Calculated properties

- Sc$_{7}$Y$_{3}$, slab cut parallel to the (100) plane, slab thickness ca. 8 Å, Miller indices {110} referred to the underlying cubic lattice: WC E$_{vac}$ − E$_{F}$ 3.1 eV
- TbAgTe2 (P-421m), (001) surface, 9.4 Å film: PBEsol (remark: not the ground state) magnetization M 1.5 μ_B/atom
- Sc5As2Se2 (Cmce), V substituting for Sc (next to 4 As and 2 Se), 1 in 20: PBEsol DOS within ~0.4 eV of E$_{F}$ 0.701 states/eV per atom
- Al$_{3}$Mn$_{4}$, slab cut parallel to the (001) plane, ~10 Å slab cut parallel to {100} of the cubic parent structure, with Cd occupying the outermost Al sites: TASK magnetization M 1.9 μ_B/atom
- ZnAg$_{2}$GeTe$_{4}$ (#121), neutral Zn vacancy defect (VZn), 32-atom cell, μ$_{i}$ = μ$_{i}$(pure element): PET-MAD-S 1.6 (machine-learned potential) defect formation enthalpy ΔH$_{f}$ 1.6 eV
- Cu$_{2}$PdHf$_{2}$(100) slab (#127), 6.8-Å-thick slab: r2SCAN+D3(BJ)-ATM specific surface energy 2.2 J/m^2
- BaSiTe3 (P-1), (001) surface, 7.9 Å film: HSE06 specific surface energy 0.2 J/m^2
- Al$_{3}$RhIr$_{2}$Zr$_{3}$(10-10) slab (#189), 18.3-Å-thick slab: LDA calculated band gap 0.0 eV